DFT results

Formula & Symmetry & Case & Method & Remark & Result \\
\hline
TaSi & Pnma & -1% uniaxial strain along [001] & HSEsol+SOC & - & density of states within about 0.2 eV of the Fermi level 0.407 states/eV per atom; energy relative to the unstrained cell 1.799 meV/atom; uniaxial stress, positive in tension -3.842 GPa \\
BaCdPt2In & F222 & - & DFT (r2SCAN) & - & density of states within about 0.4 eV of the Fermi level 0.469 states/eV per atom; highest zone-centre vibration of the computed cell 157.9 cm⁻¹ \\
CoPt$_7$Ge$_2$ & Cm & - & DFT-PBEsol & doubtful & density of states within about 0.2 eV of the Fermi level 0.770 states/eV per atom \\
InSn & P4/mmm & under 3 GPa pressure & hybrid DFT (HSE06) & without LO-TO splitting & highest zone-center phonon frequency 97 cm⁻¹ \\
B$_3$As$_2$Sb & I$\bar{4}$m2 & under +4.5% shear between [001] and [110] & hybrid DFT (HSE06) & - & calculated band gap 1.21 eV \\
SrSn$_2$As$_2$ & C2/m & - & DFT (r2SCAN) & - & lattice constant a 7.339 Å; lattice constant b 4.246 Å; lattice constant c 9.314 Å; density 5.629 g/cm³; mean distance to the nearest neighbour 2.868 Å; mean distance from As to its 6 nearest neighbours 2.975 Å \\
Rh$_2$ZnGa & P4/mmm & - & DFT (r2SCAN) & - & calculated band gap 0.00 eV \\
ordered CuIn$_{0.5}$Ga$_{0.5}$ & P4/mmm & fixed Ir$_2$InGa cell & r2SCAN+SOC & - & density of states within about 0.2 eV of the Fermi level 0.324 states/eV per atom; mean Fermi velocity 10.48 10⁵ m/s \\
HfIrCu & Cmcm & -0.75% biaxial strain in the (010) plane & DFT (r2SCAN) & - & density of states within about 0.2 eV of the Fermi level 0.532 states/eV per atom; energy relative to the unstrained cell 1.568 meV/atom; mean in-plane stress, positive in tension -2.164 GPa \\
ordered Zr$_{0.5}$Ti$_{0.5}$Mn$_2$ & F$\bar{4}$3m & - & PET-OMat-S (machine-learned potential) & - & formation energy -0.26 eV per atom \\
yttrium fluoroselenide & P6$_3$mc & - & hybrid DFT (HSE06) & - & calculated band gap 3.52 eV \\
Pb2ZnO3 & Immm & - & BEEF-vdW & - & formation energy -1.05 eV per atom \\